First-principles data

| Formula | System | Theory | Remark | Si-O bond length of the newly formed bond in the product [Å] |
|---|---|---|---|---|
| amorphous SiO2 with 4.1 OH per nm² | reaction O-H* + SiMe3(NMe2) → O-SiMe2(NMe2)* + CH4 (first ligand exchange), 1.45 nm² cell | r2SCAN+rVV10 | one patch of a glass that a learned potential made | 1.69 |